Simulation summary

Calculations on Al substituting for Mg (next to 4 Ag and 4 Mg) in Mg-La-Ag compound Mg<sub>2</sub>LaAg (F-43m, No. 216) (1 in 16) with r2SCAN+SOC (remark: doubtful: it includes the strain energy of another functional's geometry) yield a substitution energy of -0.22 eV. With PET-OMat-S+D3(BJ) (machine-learned potential), we obtain for Te substituting for P (6-fold site) in cesium rubidium gold phosphide CsRbAuP (Amm2, No. 38) (1 in 8) a substitution energy of -0.33 eV.